First-principles data

[GGA-PBEsol] Pb2SSe (R-3m), (11-20)-oriented surface, 8.6 Å thin film (remark: doubtful: it includes the strain energy of another functional's geometry): surface energy γ = 0.35 J m-2
[PET-OMat-S (machine-learned potential)] HfZrTiN3 (Imm2), (010)-oriented surface, 6.7 Å thin film: surface energy γ = 1.13 J m-2
[PET-OMat-S (machine-learned potential)] rutile VO2 (P42/mnm), (100) surface, 9.2 Å film: surface energy γ = 1.03 J m-2
[PET-OMat-S (machine-learned potential)] rock-salt sodium bromide (Fm-3m), (001)-oriented surface, 15.1 Å thin film: surface energy γ = 0.11 J m-2; vs expt.: surface energy 0.178 J/m² ((001) face, extrapolated to 0 K, cleavage or contact angle)
[GGA-PBE] CdMgSSe (R3m), (11-20)-oriented surface, 8.4 Å thin film: surface energy γ = 0.39 J m-2
[MACE-MPA-0 (machine-learned potential)] Ga3N2As (Imm2), (100)-oriented surface, 3.4 Å thin film: surface energy γ = 0.37 J m-2
[rSCAN] GeMg2Se3 (P-3m1), (11-20)-oriented surface, 7.9 Å thin film (remark: doubtful: it includes the strain energy of another functional's geometry): surface energy γ = 0.44 J m-2
[GGA-PBEsol] BaAg2Ga (R-3m), (11-20) surface, 6.9 Å film: surface energy γ = 0.73 J m-2